Computed values

vdW-DF gives GaBN2 in #189 (under an applied pressure of 2 GPa) a hole mass (harmonic mean over directions) of 1.184 m_e.
PBEsol predicts that Zr3Mo2AlN6 in P3m1 (-3% uniaxial strain along [0001]) has a mean transverse strain of 0.915 %.
HSE06@PBE gives ordered In0.2Al0.8P0.5Sb0.5 in #8 (uniaxial strain ε = +3% along [010]) a computed band gap of 1.23 eV.
r2SCAN gives ZrSi4C3Ge2 in R3m a density of states within about 0.2 eV of the Fermi level of 0.243 states/eV per atom.
r2SCAN predicts that RuCoIrPtSi8 in Pmm2 (-1.2% biaxial strain in the (001) plane) has a density of states within about 0.4 eV of the Fermi level of 0.318 states/eV per atom, an energy relative to the unstrained cell of 2.533 meV/atom and a mean in-plane stress, positive in tension of -1.515 GPa.
PBEsol predicts that HfTaZrN3 in #156 has an energy of formation of -1.69 eV/atom.
As measured, unstrained HgSe (F-43m) has a band gap of 0.0 eV (zero-gap material). GW (G0W0@PBE) predicts that cinnabar-type mercury(II) selenide (+2.25% isotropic strain within the (0001) plane) has a computed smallest direct gap of 1.336 eV.
r2SCAN gives IrNi3GeSi3 in #6 (remark: doubtful: it includes the strain energy of another functional's geometry) an energy of formation of -0.48 eV/atom.
PET-OMAD-S (machine-learned potential) predicts that Pb3C2Ge in #119 has a volume of 22.3 Å³/atom.
TPSS gives KFeHf2O6 in #38 a largest spin moment on one atom of 3.925 μB.
LDA predicts that RhCo2Ni in #25 (uniaxial strain ε = +2.4% along [010]) has a density of states within about 0.2 eV of the Fermi level of 1.130 states/eV per atom, a spin polarisation near the Fermi level of -39.26 % and a largest spin moment on one atom of 1.831 μB.
PBEsol gives WSbO4 in #88 a volume of 12.7 Å³/atom.